Computed values

## AgNaF2(100) surface (space group C2/m, no. 12), film 13.6 angstroms in thickness
HSEsol results
E_vac − E_CBM: 3.35 eV

## PdSeI2(110) surface (space group P-1, no. 2), film 10.7 angstroms in thickness
GGA-PBEsol results
E_vac − E_CBM: 5.12 eV

## Pt3VS3Se5 (space group Cm, no. 8), nanosheet, 1 layer thick
rVV10 results
remark: doubtful
E_vac − E_CBM: 5.14 eV

## Ni2Ge3O8(110) surface (space group C2/m, no. 12), film 9.8 angstroms in thickness
GGA-PBEsol results
E_vac − E_CBM: 5.69 eV

## InAsS3, nanosheet
HSE results
E_vac − E_CBM: 4.56 eV

## MoScO4F(110) surface (space group C2/m, no. 12), film 10.5 angstroms in thickness
r2SCAN+D3(BJ) results
E_vac − E_CBM: 4.98 eV

## AlInAsSb(11-20) surface (space group R3m, no. 160), film 6.5 angstroms in thickness
HSE results
E_vac − E_CBM: 4.52 eV

## In4N3As (space group P3m1), (11-20) surface, 5.5 Å film
PBEsol+D3(BJ) results
E_vac − E_CBM: 4.71 eV

## platinum diselenide (space group R-3m, no. 166), nanosheet, 3L
rVV10 results
E_vac − E_CBM: 4.88 eV

## Zn3CdSe2Te2(11-20) surface (space group R3m, no. 160), film 8.4 angstroms in thickness
vdW-DF3-opt1 results
E_vac − E_CBM: 4.12 eV

## CdK2Rb2P2(11-20) surface (space group R-3m, no. 166), film 14.5 angstroms in thickness
r²SCAN results
E_vac − E_CBM: 1.99 eV

## Ba3RuN3 (space group P63/m), (0001) surface, 10.9 Å film
r²SCAN results
E_vac − E_CBM: 2.26 eV

## ZnSnSeTe, nanosheet
GGA-PBEsol results
remark: doubtful
E_vac − E_CBM: 4.68 eV

## Cd4MgSe2Te3(010) surface (space group Cm, no. 8), film 4.5 angstroms in thickness
r²SCAN results
E_vac − E_CBM: 3.36 eV

## ZnLi2Si(0001) surface (space group P6_3/mmc, no. 194), film 4.1 angstroms in thickness
GGA-PBEsol results
E_vac − E_CBM: 1.94 eV

## BaMgH4 (space group Cmcm), (110) surface, 7.9 Å film
HISS results
E_vac − E_CBM: 0.79 eV

## Cd3S2Te(10-10) surface (space group P6_3mc, no. 186), film 7.4 angstroms in thickness
r2SCAN-L results
E_vac − E_CBM: 4.06 eV

## InSbSe3 (space group P3m1), sheet, 1 layer
HSE06+D3 results
remark: doubtful
E_vac − E_CBM: 4.37 eV

## CrLiRb2Br6(10-10) surface (space group P-3m1, no. 164), film 18.9 angstroms in thickness
HSE results
E_vac − E_CBM: 3.40 eV

## RhTaBaO6(11-20) surface (space group P312, no. 149), film 10.5 angstroms in thickness
GGA-PBEsol results
remark: doubtful
E_vac − E_CBM: 5.76 eV

## Sn5GeSe6 (space group C2/m), (010) surface, 12.5 Å film
GGA-PBEsol results
E_vac − E_CBM: 4.05 eV

## PbClI (space group P3m1), sheet, 3 layers
HSE results
remark: doubtful
E_vac − E_CBM: 3.58 eV

## h-boron nitride, nanosheet, 5L
r2SCAN+rVV10 results
E_vac − E_CBM: 1.27 eV
experimental value: BN (cubic, F-43m): electron affinity -0.3 eV

## MgBeZn2Te4 (space group P3m1), (11-20) surface, 6.4 Å film
HISS results
E_vac − E_CBM: 3.21 eV

## RbPS3 (space group Immm), (110) surface, 5.4 Å film
TASK results
E_vac − E_CBM: 2.50 eV

## TeSe2 (space group C2, no. 5), nanosheet, 3L
HSE06+D3 results
E_vac − E_CBM: 3.62 eV

## CdAg2SiSSe3(010) surface (space group Cm, no. 8), film 8.2 angstroms in thickness
HISS results
E_vac − E_CBM: 4.15 eV

## HgCdMg2Te4(11-20) surface (space group P3m1, no. 156), film 4.6 angstroms in thickness
GGA-PBEsol results
E_vac − E_CBM: 3.33 eV

## CaPb2Br6, Te substituting for Br (next to 3 Pb) in a sheet, 1 in 18
rev-vdW-DF2 results
remark: doubtful
E_vac − E_CBM: 6.39 eV

## PbCs2Br4(100) surface (space group C2/m, no. 12), film 18.7 angstroms in thickness
DFT-LDA results
E_vac − E_CBM: 2.92 eV

## scandium niobate(110) surface (space group C2/m, no. 12), film 7.4 angstroms in thickness
r2SCAN+rVV10 results
E_vac − E_CBM: 3.21 eV

## Pb5CdS6 (space group P-3m1), (10-10) surface, 3.6 Å film
r²SCAN results
E_vac − E_CBM: 3.47 eV